Computed values

compound & symmetry & system & functional & result \\
\hline
Nb2V10Au3Hg & Fmm2 & - & DFT (r2SCAN) & shear modulus 76 GPa; Young's modulus 195 GPa \\
chalcopyrite cadmium tin arsenide & - & - & r²SCAN+rVV10 & bulk modulus 58 GPa \\
BeGeAs2 & I-42d & - & derived from AFQMC on cohesion (with the RPA's size correction) & correlation contribution to the cohesive energy 1.68 eV per atom \\
CuNi2O4 & P-1 & - & r²SCAN+U+rVV10 & volume 10 Å³/atom \\
Bi1 Cr2 O5 & #14 & - & DFT (r2SCAN) & gain of the lowest order found, collinear or not, over the try's own 7.8 meV per magnetic atom; gain of a non-collinear order with the crystal held 1.3 meV per magnetic atom; angle between the nearest spins that lie on no one line 114 °; gain of a non-collinear order over the lowest collinear one 0.6 meV per magnetic atom; gain of a non-coplanar order over the lowest flat or collinear one 0.0 meV per magnetic atom; lead of the lowest order, collinear or not, over parallel spins 18 meV per magnetic atom \\
zinc metasilicate & #194 & - & hybrid DFT (HSE06) & theoretical least direct gap 4.56 eV \\
LiFeO2 & Fdd2 & - & hybrid DFT (HSE06) & theoretical band gap 4.7 eV \\
Ge1 H3 N2 O3 Rb5 & #2 & - & G0W0 from r²SCAN, before the exciton & theoretical band gap by G0W0, before the exciton 4.06 eV \\
O5 V1 Zn3 & #2 & - & r²SCAN+U+rVV10 & largest atomic moment 0.72 μB; magnetisation 0.00 T; lead of parallel spins over the best other order -1 meV per magnetic atom \\
beta-dichromium nitride & #162 & - & DFT-PBEsol & magnetic moment 0.0 μB/atom \\
Ag2InGe & P21/m & - & DFT (r2SCAN) & density 8.26 g/cm³; energy above competing phases 36 meV/atom; cohesive energy 3.01 eV/atom; states at Fermi level 0.22 per eV per atom \\
AgGa2ZrO6 & P21/c & - & DFT (r2SCAN) & formation energy -2.1 eV/atom \\
O4 Si1 Ta1 & #1 & - & DFT (r2SCAN) & volume 14 Å³/atom \\
Ti4Mn4Al & Pmma & - & DFT-PBEsol & shear modulus 70 GPa; Young's modulus 185 GPa \\
Pd3 S4 Ti1 & #223 & - & DFT-PBEsol & density 6.02 g/cm³; energy above competing phases 247 meV/atom; states at Fermi level 0.97 per eV per atom \\
FeNb2O7 & P-1 & - & r²SCAN+U+rVV10 & largest atomic moment 3.99 μB; magnetisation 0.00 T; lead of parallel spins over the best other order -11 meV per magnetic atom \\
Al2 Li1 O4 & #227 & - & DFT (r2SCAN) & bulk modulus 142 GPa \\
Zn2Ta2O7 & P-1 & (011) surface & DFT (r2SCAN) & ionization potential 7.0 eV \\
MnFe2N3 & Imm2 & - & DFT (r2SCAN) & magnetic moment 0.0 μB/atom \\
F6 Sc1 Y1 & #31 & - & r²SCAN+rVV10 & formation energy -4.4 eV/atom \\
Co1 Mn1 & #74 & (112)-oriented surface & DFT (r2SCAN) & work function 4.3 eV \\
Fe5 Ge1 Si4 & #19 & - & PBEsol+DMFT at 600 K with a fixed double counting & magnetic ions' share of the states at the poorer edge of the gap by DMFT, taken as 0 if there is no gap or a wide band sets it 0.00 % \\
Co11 Ge1 Pt4 & #139 & - & DFT (r2SCAN) & magnetic moment 1.4 μB/atom \\
Co6 Ga6 Sc1 & #71 & - & DFT-PBEsol & density 8.17 g/cm³; energy above competing phases 23 meV/atom; states at Fermi level 1.14 per eV per atom \\
O6 V5 & #12 & - & DFT (r2SCAN) & shear modulus 99 GPa; Young's modulus 253 GPa \\
Al2 Fe1 Rh1 & #123 & - & DFT (r2SCAN) & largest atomic moment 2.20 μB; magnetisation 0.00 T; size of the spin polarisation at Fermi level 0.00 %; lead of parallel spins over the best other order -46 meV per magnetic atom \\
B2 F5 O2 Sb1 & #1 & - & r²SCAN+rVV10 & magnetic moment 0.0 μB/atom \\
O6 Se1 Sr2 Zn1 & #1 & - & DFT (r2SCAN) & formation energy -2.0 eV/atom \\
C5 Ta1 Tc4 W1 Zr4 & #99 & - & DFT (r2SCAN) & theoretical band gap 0.0 eV \\
Ba6In4NOF25 & Pm & - & hybrid DFT (HSE06) & theoretical least direct gap 3.12 eV \\
ZrGe2 & Fddd & - & DFT (r2SCAN) & magnetic moment 0.0 μB/atom \\
Ti1 Tl2 & #166 & - & optB86b-vdW & density 11.14 g/cm³; energy above competing phases 279 meV/atom; states at Fermi level 0.83 per eV per atom \\